Computed values

* tetragonal Cu3AsS4, point defect Mg_Cu (site 1 of 2), 1 in 15: r²SCAN density of states within about 0.4 eV of the Fermi level 0.220 states/eV per atom
* tetragonal perovskite monostrontium ruthenate in #140, point defect Hf_Ru, 1 in 8: PBEsol density of states within about 0.4 eV of the Fermi level 0.487 states/eV per atom, spin polarisation near the Fermi level -16.71 %, net spin moment of the cell 11.77 μB, largest spin moment on one atom 1.106 μB
* ScPd6Ge2 in #189: HSE06 energy of formation -0.75 eV/atom
* Al6PAs5 (100) in #5, 6.0 Å film: r2SCAN+D3(BJ) (remark: doubtful: it includes the strain energy of another functional's geometry) surface energy 1.06 J/m2
* ScCoFeSi2 in I-4m2, Mn substituting for Fe, 1 in 5: r2SCAN+rVV10 density of states within about 0.4 eV of the Fermi level 0.501 states/eV per atom, spin polarisation near the Fermi level -8.33 %, net spin moment of the cell 2.873 μB, largest spin moment on one atom 2.772 μB
* LiNO3 (lithium nitrate) in #15, point defect F_O, 1 in 18: PBEsol (remark: doubtful: it relaxed to a cell whose proportions differ from the given one's by over 8%) substitution energy 0.21 eV
* TaPd2 in Immm, (010) surface, 5.8 Å film: rev-vdW-DF2 density of states within about 0.2 eV of the Fermi level 1.082 states/eV per atom
* BaIrNiAs2 in #119: MACE-MPA-0 (machine-learned potential) volume 21.5 Å³/atom